Compound & System & Functional & Remark & ICOHP(H-O), mean for added H bonded to 1 O [eV] & avg. H-O bond order from ICOBI, added H on 1 O \\
\hline
Y$_{2}$O$_{3}$(111) (bixbyite phase, hydroxylated, 3.1 μ-OH/nm²) + 3.1 adsorbed HCl/nm² & simulation cell with a 1.94 nm² cross-section parallel to the surface & r2SCAN+rVV10 & a rebuilt layer, which a real surface needn't reach; from a provisional projection & -9.26 & 0.80 \\